Compound	Symmetry	Case	Functional	Remark	Result
Co$_7$GaNi$_8$	P4/mmm	-	r2SCAN	-	net moment 1.11 μB per atom
Bi2HgO4	C2/m	-	r2SCAN+rVV10	-	shear modulus 20 GPa; Young's modulus 54 GPa
Al$_2$BeHfN$_4$	Pc	-	r2SCAN	-	net moment 0.00 μB per atom
Be$_4$Pd$_2$SSe$_5$	P$\bar{4}$m2	(1 0 0) slab	r2SCAN	may be polar	surface energy 0.74 J/m²